Gd2PbAt2 (space group P-3m1) by r²SCAN+rVV10 => ΔE_hull 0.0 meV atom⁻¹, D_calc 8.26 g/cc, formation energy E_f calculated with spin–orbit coupling (SOC) -1.009 eV atom⁻¹
ScV0.25P0.75O4 (space group I41/amd), random alloy by HSE06 => calculated VBM–CBM gap 4.83 eV
ordered In0.875Al0.125P (space group F-43m), Al vacancy migration, ion charge: 3, path: the easiest by r²SCAN+rVV10 on a learned potential's paths => activation energy for migration solely on the moving element's own sublattice 4.69 eV
Cu2Ga2Se3S (space group C2), small electron polaron by r²SCAN (remark: no self-trapped carrier was found) => trapping energy 0.00 eV
diamond-cubic C, interstitial vanadium diffusion, q=+1 by RPA+ on r²SCAN's orbitals => 3D migration barrier 3.13 eV
monoclinic Cu2SiS3(010) surface (space group Cc), terminated by S over CuSiS by r²SCAN => calculated Eg(surface) 0.99 eV
hexagonal Mg3BN3, B-site Si by HSE06 => (0/+) donor level above the valence band 0.45 eV, (0/+) donor level below the conduction band 2.08 eV, (−/0) acceptor level above the valence band 1.40 eV, (−/0) acceptor level below the conduction band 1.14 eV
La6SbP2Te3(001) surface (space group C2/m), terminated by Sb over La by r²SCAN+rVV10 => work function Φ 4.63 eV
Be2PN3 (space group Cmc21), vacancy on the Be sublattice by r²SCAN with HSE06 band edges => (2−/−) double acceptor level above the valence band 2.56 eV, (2−/−) double acceptor level below the conduction band 3.77 eV
WGe2 (space group I4/mmm), (110) surface, ending in WGe2 over WGe2 by r²SCAN => work function Φ 4.31 eV
tetra-auricupride (CuAu), neutral vacancy on the Cu sublattice, Cu-rich regime by r²SCAN => unrelaxed E_form 0.55 eV, Δμ_tot 0.0 μ_B
SnGeS3(010) surface (space group P21/c), terminated by S over Sn by r²SCAN+rVV10 => outward displacement of the outermost S atoms relative to the slab centre 0.04 angstrom
Mg6TiO8 (space group Fm-3m), vacancy on the O sublattice, site multiplicity 24, Wyckoff letter e, coordinates 0.23 0 0 by HSE06 (remark: further charges may be stable) => (+/2+) double donor level above the valence band 3.01 eV, (+/2+) double donor level below the conduction band 2.46 eV, (0/+) donor level above the valence band 3.95 eV, (0/+) donor level below the conduction band 1.52 eV
GaS0.25Te0.75 (space group P63/mmc), substitutionally disordered alloy by r²SCAN+rVV10 => ΔH_mix 23.9 meV atom⁻¹, regular solution parameter Ω 0.255 eV per shared site, D_calc 5.05 g/cc, departure of the cell volume from Vegard's law (positive if larger) 1.7 %
c-Si, Pt–H defect pair (Pt_Si–H_i) by HSE06 (remark: shallow levels aren't counted) => most positive stable charge state 1 e, most negative stable charge state -1 e
Cd5OS4 (space group I-4m2), interstitial S by r²SCAN with HSE06 band edges => (+/2+) double donor level above the valence band 0.34 eV, (+/2+) double donor level below the conduction band 1.40 eV, (0/+) donor level above the valence band 1.01 eV, (0/+) donor level below the conduction band 0.73 eV